tetragonal SrZn2P (No. 119) by r²SCAN+rVV10 → N(E) within ~0.2 eV of EF 0.318 states/eV per atom, average Fermi velocity 5.961 10⁵ m/s
tetragonal BaGa2Sb (No. 99) by PBEsol → formation energy from the elements -0.5 eV per atom